Calculated properties

crystal	system	theory	remark	smallest-magnitude principal value of the ³¹P hyperfine tensor [MHz]	³¹P hyperfine parameter A$_{yy}$ (principal value of intermediate magnitude) [MHz]	largest-magnitude principal value of the ³¹P hyperfine tensor [MHz]
GaP	O-on-P substitution, charge 0, spin 1/2, about C3v symmetry, nucleus: P with 4 Ga at 2.35 to 2.36 Å, 2.36 Å from the atom with the most spin, mean of 3 alike	HSE06	the isotropic part lacks core polarization	64.8	68.3	106